DFT results

| Compound | Case | Theory | Remark | Result |
|---|---|---|---|---|
| amorphous SiO2 of ordinary density, built by bond switching | one HF molecule | transition-state theory on rev-vdW-DF2 on r²SCAN+rVV10 geometries | not checked against measurements; the glass is a bond-switching model; uncertain by an order of magnitude or more; a real film may be far more permeable | log10 permeability in mol/(m s Pa) at 200 °C (dilute-gas limit, median of 5 cells) -16.3; log10 permeability in mol/(m s Pa) at 400 °C (dilute-gas limit, median of 5 cells) -15.9; log10 permeability in mol/(m s Pa) at 900 °C (dilute-gas limit, median of 5 cells) -15.4 |
| GeSe with an amorphous structure | one Ar atom | transition-state theory on rev-vdW-DF2 on r²SCAN+rVV10 geometries | not checked against measurements; a learned potential made the glass; uncertain by an order of magnitude or more; a real film may be far more permeable; in some cells the top is approximate, as no saddle converged, or what the saddle joins is unconfirmed, or the barrier is only a lower bound for its path, or a lower path may be missing | log10 permeability in mol/(m s Pa) at 25 °C (dilute-gas limit, median of 5 cells) -38.2; log10 permeability in mol/(m s Pa) at 200 °C (dilute-gas limit, median of 5 cells) -29.2; log10 permeability in mol/(m s Pa) at 400 °C (dilute-gas limit, median of 5 cells) -24.6 |
| a-SiO2 with OH:Si = 1:6 (Si36O75H6 cell) | one NH3 molecule, at one cell's bottleneck, in a ring of 11 Si and 11 O atoms, centred 2.21 Å from the nearest atom of the undisturbed glass, closest contact H to O 2.02 Å | transition-state theory on r²SCAN+rVV10 | not checked against measurements; the glass is a bond-switching model; a lower path may be missing; uncertain by an order of magnitude or more; a real film may be far more permeable | common logarithm of that cell's permeation coefficient in mol/(m s Pa) for a dilute gas at 200 °C -20.2; common logarithm of that cell's permeation coefficient in mol/(m s Pa) for a dilute gas at 400 °C -18.8 |